transition-state theory on rev-vdW-DF2//r2SCAN+rVV10 (no better than guessing on published processes) run on Si(110), with one H on each top Si atom versus amorphous SiO2 with 4.1 OH per nm², initial uptake of (tert-butyl)phosphine with no inhibitor, precursor partial pressure 10 Pa (remark: this method missed its lab check on sticking probabilities; first steps on ideal surfaces, not a film's selectivity; one patch of a glass that a learned potential made; the limits are for a further step that takes 1 s or no time; the slab has a lower form; this approach missed its lab check on selectivity; uptake on SiO2 may be too low) finished: lower limit of log10 of the uptake rate on H-terminated Si(110) over that on SiO2 (400 °C) = 2.3, lower limit of log10 of the uptake rate on H-terminated Si(110) over that on SiO2 (500 °C) = 2.2, lower limit of log10 of the uptake rate on H-terminated Si(110) over that on SiO2 (600 °C) = 2.1, upper limit of log10 of the uptake rate on H-terminated Si(110) over that on SiO2 (400 °C) = 5.9, upper limit of log10 of the uptake rate on H-terminated Si(110) over that on SiO2 (500 °C) = 5.3, upper limit of log10 of the uptake rate on H-terminated Si(110) over that on SiO2 (600 °C) = 4.8